DFT results

Formula & Space group & Case & experimental value & Functional & Remark & Result \\
\hline
ZrHf$_{3}$CN$_{2}$ & R3m, no. 160 & - & - & r2SCAN meta-GGA & - & volume 13.7 Å^3/atom \\
NbTi$_{8}$ & I4/mmm, no. 139 & (001) surface plane, thickness t = 6.0 Å & - & r2SCAN meta-GGA & - & E$_{surf}$ 1.78 J m⁻² \\
Ni$_{2}$RhFe & I4/mmm, no. 139 & (100) surface plane, thickness t = 3.6 Å & - & HSE12s & - & electron work function 4.32 eV \\
Cd$_{3}$Mg$_{2}$S$_{4}$Se & Imm2, no. 44 & substitutional P impurity at the S site (site 2 of 4), site fraction 1/20 & - & r²SCAN+rVV10 & - & total magnetic moment per cell 1 μB; highest spin moment of any atom 0.395 μB \\
barium pyrovanadate & P-1, no. 2 & - & - & BLYP & - & computed maximum bandgap in the neighbourhood of the Fermi energy 2.936 eV; computed HOMO-LUMO energy gap ΔE$_{HL}$ 2.936 eV \\
InAg$_{2}$Ca & Fm-3m, no. 225 & (110) surface plane, thickness t = 9.8 Å & - & HSEsol & doubtful & electron work function 3.25 eV \\
SnPtS3Se & Cm & sheet, 1 layer & - & HISS+SOC & - & computed VBM–CBM gap 2.58 eV \\
ordered ZnS$_{0.375}$Te$_{0.625}$ & Pm, no. 6 & substitutional Al impurity at the Zn site (site 6 of 8), site fraction 1/16 & - & r²SCAN+rVV10 & - & ΔE$_{sub}$ 0.98 eV \\
VLa$_{2}$AsO$_{8}$ & I-4m2, no. 119 & - & - & M11-L & - & onset energy of strong light absorption (abs. coeff. 10/μm) 4.298 eV; reflectivity at 589 nm 11.38 %; refractive index at a wavelength of 589 nm 2.018; Im(ñ) at 589 nm 0.000; refractive index at a wavelength of 193 nm 2.353; Im(ñ) at 193 nm 0.528 \\
InBiF$_{6}$ & R-3, no. 148 & (11-20) surface plane, thickness t = 11.7 Å & - & DFT (PBEsol) & - & valence band maximum below the vacuum level 8.57 eV \\
ordered Ta$_{0.125}$Nb$_{0.875}$P & Cmm2, no. 35 & neutral antisite Ta on the Nb sublattice (site 3 of 4), 32-atom cell, chemical potentials of the pure elements & - & DFT (PBEsol) & - & formation energy 0.15 eV \\
Mo$_{3}$GeSi$_{5}$ & Imm2, no. 44 & - & - & MVS & - & density of states within about 0.2 eV of the Fermi energy 0.075 states/eV per atom \\
Ru$_{2}$SrBaO$_{6}$ & Imm2, no. 44 & - & - & optB88-vdW & - & density of states within about 0.4 eV of the Fermi energy 0.620 states/eV per atom; spin polarization P close to the Fermi level -5.69 %; highest spin moment of any atom 1.009 μB \\
Sc2Pd4ZnIn & R-3m & (10-10) surface, 3.9 Å film & - & r2SCAN meta-GGA & - & electron work function 3.72 eV \\
TiS & I41md & (100) surface, 11.2 Å film & - & rev-vdW-DF2 & doubtful: the gap is so narrow that the bands may be crossed or inverted & computed smallest direct gap 0.107 eV \\
Bi$_{8}$Rh$_{3}$Y$_{4}$ & P-4m2, no. 115 & neutral antisite Y on the Rh sublattice (site 2 of 3), 30-atom cell, chemical potentials of the pure elements & - & HSE06 hybrid DFT & doubtful: it includes the strain energy of another functional's geometry & formation energy 0.93 eV \\
Ti2MoCu & Fm-3m & (110) surface, 4.3 Å film & - & rev-vdW-DF2 & - & density of states within about 0.2 eV of the Fermi energy 1.434 states/eV per atom \\
MnPd2Ga & I4/mmm & (100) surface, 7.9 Å film & - & DFT (PBEsol) & doubtful & spin polarization P close to the Fermi level -7.07 % \\
MnAu6Ag2 & C2/m & (100) surface, 8.6 Å film & - & r²SCAN+rVV10 & doubtful & spin polarization P close to the Fermi level 0.50 % \\
Sc4H11F & Cm & neutral O interstitial, 32-atom cell & - & r²SCAN+D3(BJ) & - & computed maximum bandgap in the neighbourhood of the Fermi energy 0.626 eV; computed HOMO-LUMO energy gap ΔE$_{HL}$ 0.626 eV \\
Mo$_{6}$NbTi & Amm2, no. 38 & neutral Mo vacancy (site 4 of 4), 32-atom cell, chemical potentials of the pure elements & - & HSE06 hybrid DFT & doubtful: it includes the strain energy of another functional's geometry & formation energy 3.72 eV \\
BiSrCsBr$_{6}$ & P312, no. 149 & neutral Br vacancy, supercell size: 27 atoms & - & DFT (PBEsol) & - & total magnetic moment per cell 1 μB; highest spin moment of any atom 0.391 μB \\
Ag4SiGeS6 & P21 & - & - & HSE06 hybrid DFT & - & volume 22.4 Å^3/atom \\
beryllium selenide & P-3m1, no. 164 & - & BeSe (zincblende, F-43m): bulk modulus 92 GPa & PET-OMat-S+D3(BJ) (machine-learned potential) & - & bulk elastic modulus 39 GPa \\
PdTi$_{2}$N & R-3m, no. 166 & neutral antisite Ti on the Pd sublattice, 28-atom cell, chemical potentials of the pure elements & - & rev-vdW-DF2 & doubtful: it includes the strain energy of another functional's geometry & formation energy 0.71 eV \\
Sb2SeTe2 & P2/m & sheet, 3 layers & - & HSE06+D3 & - & cleavage energy E$_{cl}$ 0.26 J m⁻² \\
LaAcS$_{4}$ & Cm, no. 8 & - & - & DFT (PBEsol) & - & bulk elastic modulus 65 GPa \\
Au$_{2}$Sr$_{4}$N & I4/mmm, no. 139 & (100) surface plane, thickness t = 7.6 Å & - & HISS & - & density of states within about 0.2 eV of the Fermi energy 0.472 states/eV per atom \\
InSbGeTe$_{4}$ & - & substitutional Ni impurity at the In site in a sheet, site fraction 1/4 & - & HSE06 hybrid DFT & doubtful & electron work function 4.92 eV \\
Hf$_{4}$C$_{2}$AsTe & P-6m2, no. 187 & (11-20) surface plane, thickness t = 6.9 Å & - & r2SCAN meta-GGA & - & density of states within about 0.2 eV of the Fermi energy 0.463 states/eV per atom \\
Sn$_{4}$HfSSe$_{9}$ & Cm, no. 8 & - & - & HSE06+D3 & - & computed smallest direct gap 1.444 eV \\
Zn$_{5}$Cu$_{4}$Pd & - & thin film exposing the (110) face, approximately 8 Å thick & - & WC & - & electron work function 4.53 eV \\